Calculated properties

r²SCAN shifted to the HSE06 gap + spin-orbit coupling predicts that NaLi₂Bi (Fm3̄m) has a n(0) of 3.30, a clamped-ion dielectric permittivity ε(∞) of 10.9, a refractive index at a wavelength of 589 nm of 3.86, a direct optical absorption onset E_onset at 1 μm⁻¹ of 0.69 eV, a calculated optical absorption onset relative to Eg of 0.42 eV and a direct optical absorption onset E_onset at 10 μm⁻¹ of 2.01 eV.

r²SCAN+rVV10 shifted to the HSE06 gap gives Li₂PbI₄ (C2/m) a n(0) of 2.23, a clamped-ion dielectric permittivity ε(∞) of 4.97, a refractive index at a wavelength of 589 nm of 2.37, a long-wavelength refractive-index anisotropy of 0.091, an optical anisotropy Δn (589 nm) of 0.119 and an Abbe number Vd of 11.